Simulation summary

Q: What does r²SCAN give for LaRuRh in Imma (remark: without LO-TO splitting)?
A: The highest Γ-point phonon frequency is 251 cm^-1.

Task: estimate the GGA-PBEsol result for BaZrN2 in P4/nmm (pressure: 12 GPa) (remark: without LO-TO splitting).
Answer: highest Γ-point phonon frequency 758 cm^-1

Task: estimate the BEEF-vdW result for Y2Si2S7 in C2/m (remark: without LO-TO splitting).
Answer: highest Γ-point phonon frequency 513 cm^-1

Q: What does PET-MAD-S 1.6 (machine-learned potential) give for CsZnTlCl4 in I4mm (remark: without LO-TO splitting)?
A: The highest Γ-point phonon frequency is 251 cm^-1.

Q: What does MACE-MPA-0 (machine-learned potential) give for Hf2CrMn3 in R-3m (+0.75% uniaxial strain along [1-100]) (remark: without LO-TO splitting)?
A: The highest Γ-point phonon frequency is 339 cm^-1.

Q: What does PET-OMAD-S (machine-learned potential) give for ordered In0.8Ga0.2Sb in Imm2 (biaxially strained by -2.4% in the (001) plane) (remark: without LO-TO splitting)?
A: The highest Γ-point phonon frequency is 206 cm^-1.

Task: estimate the GGA-PBEsol result for SnGePb in P3m1 (remark: without LO-TO splitting).
Answer: highest Γ-point phonon frequency 208 cm^-1

Task: estimate the AM05 result for β-cobalt aluminide (remark: without LO-TO splitting).
Answer: highest Γ-point phonon frequency 346 cm^-1

Task: estimate the MACE-MPA-0 (machine-learned potential) result for PdCu2 in C2/m (uniaxial [100] strain of +2.4%) (remark: without LO-TO splitting).
Answer: highest Γ-point phonon frequency 217 cm^-1

Task: estimate the r²SCAN result for Ru3Zn in P-6m2 (biaxially strained by -1% in the (10-10) plane) (remark: doubtful: differences from other cells or methods may come from unequal k-meshes, smearings or other settings; without LO-TO splitting).
Answer: highest Γ-point phonon frequency 291 cm^-1

Task: estimate the PET-OMat-S (machine-learned potential) result for ordered In0.5Al0.5Zr3 in P4/mmm (remark: without LO-TO splitting).
Answer: highest Γ-point phonon frequency 250 cm^-1

Task: estimate the GGA-PBEsol result for V6TaMo in P4/mmm (remark: without LO-TO splitting).
Answer: highest Γ-point phonon frequency 272 cm^-1

Task: estimate the GGA-PBEsol result for Ti3Sn in Pm-3m (+1% strain along [111], no Poisson relaxation) (remark: without LO-TO splitting).
Answer: highest Γ-point phonon frequency 247 cm^-1

Q: What does HSE03 give for MnFe2Pt3 in P4/mmm (remark: not the ground state; doubtful: the result may have an error that comes from the set-up or the analysis; without LO-TO splitting)?
A: The highest Γ-point phonon frequency is 196 cm^-1.

Q: What does r²SCAN give for 2-manganese tetraphosphide in P-1 (remark: without LO-TO splitting)?
A: The highest Γ-point phonon frequency is 538 cm^-1.

Task: estimate the HSE result for ZrTiSi in I4/mmm (biaxially strained by +2.4% in the (001) plane) (remark: without LO-TO splitting).
Answer: highest Γ-point phonon frequency 341 cm^-1

Q: What does GGA-PBEsol give for Ga7P4Sb3 in R3m (remark: without LO-TO splitting)?
A: The highest Γ-point phonon frequency is 357 cm^-1.

Task: estimate the SevenNet-l3i5 (machine-learned potential) result for Sn4SiGe3 in Pmm2 (remark: without LO-TO splitting).
Answer: highest Γ-point phonon frequency 318 cm^-1

Task: estimate the GGA-PBEsol result for GeSi6C in R3m (uniaxial [1-100] strain of +1.6%) (remark: without LO-TO splitting).
Answer: highest Γ-point phonon frequency 733 cm^-1

Q: What does EAM (force field) give for MgPd5 in Cmmm (remark: without LO-TO splitting)?
A: The highest Γ-point phonon frequency is 345 cm^-1.

Task: estimate the r²SCAN result for In5Al2P4As3 in R3m (biaxially strained by +2.4% in the (0001) plane, cell otherwise fixed) (remark: without LO-TO splitting).
Answer: highest Γ-point phonon frequency 422 cm^-1

Task: estimate the GGA-PBEsol result for BaSrPt2O6 in Amm2 (remark: without LO-TO splitting).
Answer: highest Γ-point phonon frequency 620 cm^-1

Q: What does r²SCAN give for Co2NiSi3P6 in C2 (pressure: 8 GPa) (remark: without LO-TO splitting)?
A: The highest Γ-point phonon frequency is 568 cm^-1.

Q: What does GGA-PBEsol give for CaPtGa in P63/mmc (remark: without LO-TO splitting)?
A: The highest Γ-point phonon frequency is 218 cm^-1.

Task: estimate the PET-OMat-S (machine-learned potential) result for Ge4Si3C in Pm (biaxially strained by -3.6% in the (100) plane, cell otherwise fixed) (remark: without LO-TO splitting).
Answer: highest Γ-point phonon frequency 615 cm^-1

Q: What does DFT-LDA give for F in Fmmm (at 1 GPa) (remark: without LO-TO splitting)?
A: The highest Γ-point phonon frequency is 909 cm^-1.

Q: What does GGA-PBEsol give for Fr2CuCl5 in P4/mmm (remark: without LO-TO splitting)?
A: The highest Γ-point phonon frequency is 303 cm^-1.

Q: What does GGA-PBEsol give for Ti4CoP in I422 (remark: without LO-TO splitting)?
A: The highest Γ-point phonon frequency is 409 cm^-1.

Q: What does optB88-vdW give for BSb in P42/mnm (remark: without LO-TO splitting)?
A: The highest Γ-point phonon frequency is 631 cm^-1.

Q: What does PET-OMat-S (machine-learned potential) give for Sr2MnSnO6 in I4/m (+2.4% biaxial strain in the (001) plane, other dimensions held) (remark: without LO-TO splitting)?
A: The highest Γ-point phonon frequency is 643 cm^-1.

Task: estimate the r²SCAN result for NiSi2 in Fm-3m (-1.5% biaxial strain in the (110) plane) (remark: without LO-TO splitting).
Answer: highest Γ-point phonon frequency 358 cm^-1

Q: What does r²SCAN give for BSi2As in I-42d (+1.5% biaxial strain in the (001) plane, other dimensions held) (remark: without LO-TO splitting)?
A: The highest Γ-point phonon frequency is 725 cm^-1.